{"compound": "gas-phase reaction Si(OCH3)3(CH2CH2CH3) + HOSiH2OSiH2OH → Si(OCH3)2(CH2CH2CH3)(OSiH2OSiH2OH) + CH3OH", "system": "second reactant: a molecular model of a pair of neighbouring silanols; surface modeled: silica", "method": "transition-state theory with Eckart tunneling on r2SCAN-D4//ωB97X-D3(BJ)", "remark": "not checked against measurements; a proton relay through the neighboring OH wasn't searched, and can be far lower", "base-10 logarithm of the limiting high-pressure rate constant k∞ in cm³ molecule⁻¹ s⁻¹ at 100 °C": -24.2, "base-10 logarithm of the limiting high-pressure rate constant k∞ in cm³ molecule⁻¹ s⁻¹ at 200 °C": -22.8, "base-10 logarithm of the limiting high-pressure rate constant k∞ in cm³ molecule⁻¹ s⁻¹ at 300 °C": -21.8, "base-10 logarithm of the limiting high-pressure rate constant k∞ in cm³ molecule⁻¹ s⁻¹ at 400 °C": -21.1}
{"compound": "the gas-phase ligand exchange Si(CH3)3(N(CH3)2) + Si2H6 → SiH(CH3)2(N(CH3)2) + CH3SiH2SiH3", "method": "transition-state theory with Eckart tunneling on r2SCAN-D4//ωB97X-D3(BJ)", "remark": "not checked against measurements", "base-10 logarithm of the limiting high-pressure rate constant k∞ in cm³ molecule⁻¹ s⁻¹ at 100 °C": -53.1, "base-10 logarithm of the limiting high-pressure rate constant k∞ in cm³ molecule⁻¹ s⁻¹ at 200 °C": -45.2, "base-10 logarithm of the limiting high-pressure rate constant k∞ in cm³ molecule⁻¹ s⁻¹ at 300 °C": -40.1, "base-10 logarithm of the limiting high-pressure rate constant k∞ in cm³ molecule⁻¹ s⁻¹ at 400 °C": -36.5}
{"compound": "ligand-exchange pathway from Ir(CH2CHCH2)(CO)3 + Si2H6 to IrH(CO)3 + CH2CHCH2SiH2SiH3 in the gas phase", "method": "transition-state theory with Eckart tunneling on ωB97M-V//ωB97X-D3(BJ)", "remark": "not checked against measurements; part of the path wasn't followed, so the barrier may be higher; one step's saddle wasn't found in DFT", "base-10 logarithm of the limiting high-pressure rate constant k∞ in cm³ molecule⁻¹ s⁻¹ at 100 °C": -27.3, "base-10 logarithm of the limiting high-pressure rate constant k∞ in cm³ molecule⁻¹ s⁻¹ at 200 °C": -24.6, "base-10 logarithm of the limiting high-pressure rate constant k∞ in cm³ molecule⁻¹ s⁻¹ at 300 °C": -22.8, "base-10 logarithm of the limiting high-pressure rate constant k∞ in cm³ molecule⁻¹ s⁻¹ at 400 °C": -21.6}
{"compound": "the gas-phase reaction Hf(CH3O)(MeCp)2(CH3) + C6H5OH → Hf(OC6H5)(CH3O)(MeCp)(CH3) + MeCpH", "system": "second reactant: a molecular model of a phenolic hydroxyl; surface modeled: an oxidised carbon mask, or a resist; MeCpH: 1-methylcyclopentadiene", "method": "transition-state theory with Eckart tunneling on r2SCAN-D4//ωB97X-D3(BJ)", "remark": "not checked against measurements; part of the path wasn't followed, so the barrier may be higher", "base-10 logarithm of the limiting high-pressure rate constant k∞ in cm³ molecule⁻¹ s⁻¹ at 100 °C": -20.9, "base-10 logarithm of the limiting high-pressure rate constant k∞ in cm³ molecule⁻¹ s⁻¹ at 200 °C": -20.0, "base-10 logarithm of the limiting high-pressure rate constant k∞ in cm³ molecule⁻¹ s⁻¹ at 300 °C": -19.4, "base-10 logarithm of the limiting high-pressure rate constant k∞ in cm³ molecule⁻¹ s⁻¹ at 400 °C": -18.9}